Calculated properties

When the 197Au Mössbauer effect in Y4AuC2S (No. 187) is calculated with DFT-r2SCAN, the quadrupole splitting ΔEQ of Au is 3.43 mm/s, the EFG tensor eigenvalue Vzz for Au is 32.4 ×10²¹ V/m² and the quadrupole asymmetry parameter for gold is 0.00. We ran DFT-r2SCAN on the 197Au Mössbauer spectrum of Li4Ag4Au (I4/mmm) and found that its quadrupole splitting ΔEQ of Au is 2.85 mm/s, its EFG tensor eigenvalue Vzz for Au is 26.9 ×10²¹ V/m² and its quadrupole asymmetry parameter for gold is 0.00. We ran DFT-r2SCAN on the 197Au Mössbauer effect in TiNbNiAu (No. 99) and found that its quadrupole splitting ΔEQ of Au is -1.90 mm/s, its EFG tensor eigenvalue Vzz for Au is -17.9 ×10²¹ V/m² and its quadrupole asymmetry parameter for gold is 0.00. We ran DFT-r2SCAN on the 193Ir Mössbauer effect in Ca2IrPtN (No. 123) and found that its quadrupole splitting ΔEQ of Ir is -9.01 mm/s, its EFG tensor eigenvalue Vzz for Ir is -58.4 ×10²¹ V/m² and its quadrupole asymmetry parameter for iridium is 0.00. When the 197Au Mössbauer effect in ScAuGa5 (No. 123) is calculated with DFT-r2SCAN, the quadrupole splitting ΔEQ of Au is 0.34 mm/s, the EFG tensor eigenvalue Vzz for Au is 3.23 ×10²¹ V/m² and the quadrupole asymmetry parameter for gold is 0.00. We ran DFT-r2SCAN on the 193Ir Mössbauer effect in ZrRhIrSn (No. 119) and found that its quadrupole splitting ΔEQ of Ir is -1.43 mm/s, its EFG tensor eigenvalue Vzz for Ir is -9.28 ×10²¹ V/m² and its quadrupole asymmetry parameter for iridium is 0.00. We ran DFT-r2SCAN on the 197Au Mössbauer effect in La2AuAs2O (No. 12) and found that its quadrupole splitting ΔEQ of Au is 5.34 mm/s, its EFG tensor eigenvalue Vzz for Au is 49.6 ×10²¹ V/m² and its quadrupole asymmetry parameter for gold is 0.29. We ran DFT-r2SCAN on the 197Au Mössbauer effect in LaAuAl (No. 187) and found that its quadrupole splitting ΔEQ of Au is 5.86 mm/s, its EFG tensor eigenvalue Vzz for Au is 55.2 ×10²¹ V/m² and its quadrupole asymmetry parameter for gold is 0.00.